Computed values

amorphous HfO₂ surface at a coverage of 6.7 OH per nm², surface O atom (bonded to H and Hf, and to Al of the adsorbate; donating an H bond to O; 0.1 Å below the adsorbate-free surface's top heavy atom) beside the adsorbed product of the step O-H* + AlEt3 → O-AlEt2* + C2H6, adsorption density 0.84 nm⁻²
functional: r2SCAN ΔSCF on r2SCAN+rVV10 geometries
remark: its lab check passed, but had no case like this; one small patch, and a learned potential made the glass; the product may have lower forms
O 1s BE (vs. E_vac of the adsorbate-free surface, one-point calibration to experiment): 536.11 eV
binding energy offset of the oxygen 1s photoemission peak from the substrate's own peak: 1.76 eV
initial-state contribution to the substrate-referenced oxygen 1s binding-energy shift: 0.50 eV
final-state relaxation term in BE(O 1s) − BE(substrate O 1s): 1.26 eV

α-cristobalite SiO₂(101) surface with 4.9 single silanol groups per nm², O atom (in C3H7Cl2HfO; bonded to C and Hf) of the adsorbed product of the step O-HfCl3* + iPrOH → O-HfCl2(OiPr)* + HCl (earlier: HfCl4 binds at O-H and loses Cl as HCl), adsorption density 0.61 nm⁻²
functional: HSE06 ΔSCF on r2SCAN+rVV10 geometries
remark: its lab check passed, but had no case like this; the product may have lower forms
O 1s BE (vs. E_vac of the adsorbate-free surface, one-point calibration to experiment): 536.95 eV
binding energy offset of the oxygen 1s photoemission peak from the substrate's own peak: -1.00 eV

amorphous Al₂O₃ surface at a coverage of 7.2 F atoms per nm², surface O atom (bonded to 2 Al, and to Hf of the adsorbate; 1.7 Å below the adsorbate-free surface's top heavy atom) beside reacted HfCl4 (split into Cl3Hf (on F and O) and Cl (on Al)), adsorption density 0.90 nm⁻²
functional: r2SCAN ΔSCF on r2SCAN+rVV10 geometries
remark: its lab check passed, but had no case like this; one small patch, and a learned potential made the glass; the surface is metastable, as it has a lower form; other products may be lower
O 1s BE (vs. E_vac of the adsorbate-free surface, one-point calibration to experiment): 537.95 eV
binding energy offset of the oxygen 1s photoemission peak from the substrate's own peak: 0.23 eV
initial-state contribution to the substrate-referenced oxygen 1s binding-energy shift: 0.32 eV
final-state relaxation term in BE(O 1s) − BE(substrate O 1s): -0.09 eV